First-principles data

When CuKO2 (No. 63) (start: r²SCAN) is calculated with G0W0@r²SCAN, the E_g,dir − E_g (G0W0 on r2SCAN) is 0.41 eV.